formula & space group & system & functional & remark & result \\
\hline
ordered Cd$_{0.75}$Hg$_{0.25}$S$_{0.5}$Se$_{0.5}$ & #160 & +3.38% [0001]/[11$\bar{2}$0] shear strain & PBEsol & - & lowest optical phonon frequency at Γ (imaginary shown as negative) 20.71 cm-1 \\
Sc$_{3}$VO$_{4}$Cl$_{4}$ & #42 & - & MS1 & doubtful & hole effective mass (harmonic mean over directions) 7.961 m0 \\
BaCa2SiO5 & P-42m & - & PBEsol & - & maximum zone-centre vibrational frequency of the computational cell 898.5 cm-1 \\
CdTl$_{4}$Sb$_{4}$Se & #160 & - & vdW-DF3-opt2 & doubtful: it includes the strain energy of another functional's geometry & ΔH$_{f}$ 0.08 eV atom⁻¹ \\
Hf$_{3}$SiO$_{8}$ & #215 & in the Hf$_{3}$GeO$_{8}$ lattice & DD-RSH-CAM & - & calculated E$_{g}$ (direct) 7.066 eV \\
ScYIr$_{4}$ & #216 & - & r2SCAN+SOC & - & ΔH$_{f}$ -0.87 eV atom⁻¹ \\
LaY3O4Br2I2 & I4mm & - & r2SCAN+D3(BJ)-ATM & - & hole effective mass (harmonic mean over directions) 0.831 m0; energy of mixing ΔE$_{mix}$ (reference states: Y$_{2}$O$_{2}$BrI and La$_{2}$O$_{2}$BrI, both in space group P4mm) 5.723 meV/atom \\
MgBeZn$_{2}$Se$_{4}$ & #160 & in the MgBeZn$_{2}$S$_{4}$ lattice & PET-OMAD-S (machine-learned potential) & without LO-TO splitting & highest Γ-point phonon frequency 596 cm-1 \\